Calculated properties

LDA gives tetragonal ZnMoNbTi in P4mm (-3% uniaxial strain along [001]) a density of electronic states g(E) within roughly 0.2 eV on either side of the Fermi level of 0.757 states/eV per atom, a mean magnitude of the group velocity on the Fermi surface of 3.107 10⁵ m/s, an E(ε) − E(0) of 8.491 meV/atom and a stress along the uniaxial loading direction (positive for tension) of -6.231 GPa.
SevenNet-0 (machine-learned potential) gives TiOsCoGa in F-43m a mean atomic volume of 13.7 A^3/atom.
HSE06 gives Cs2AgRhCl6 in P-3m1 (+1% biaxial strain in the (10-10) plane) a calculated direct band gap of 2.640 eV.
Experiment gives unstrained MgSe (zinc blende, F-43m) a band gap of 4.05 eV (300 K). HSE06 gives zinc-blende MgSe in F-43m (+2.4% biaxial strain in the (111) plane, other dimensions held) a calculated energy gap of 3.31 eV.
MACE-MPA-0 (machine-learned potential) predicts that orthorhombic Cd<sub>3</sub>MgSeTeS<sub>2</sub> in Amm2 has a bulk modulus B<sub>0</sub> of 43 GPa.
rVV10 gives trigonal Pt<sub>3</sub>NbS<sub>8</sub> in P-3m1 a wavenumber of the lowest-lying optical phonon at the Brillouin zone centre (negative if imaginary) of -111.8 1/cm.
r2SCAN predicts that orthorhombic Cu<sub>2</sub>O (cuprous oxide) in Cmcm has a mean nearest-neighbour (NN) spacing of 1.856 Å, an a of 3.692 Å, a b-axis length of 7.213 Å and a shortest interatomic distance involving Cu of 1.854 Å.
TM predicts that PtRhCu2 in Fm-3m has a density of electronic states g(E) within roughly 0.2 eV on either side of the Fermi level of 1.347 states/eV per atom, a mean magnitude of the group velocity on the Fermi surface of 2.402 10⁵ m/s, a spin polarization around the Fermi energy of -44.81 % and a maximum local spin moment of 0.699 μ_B.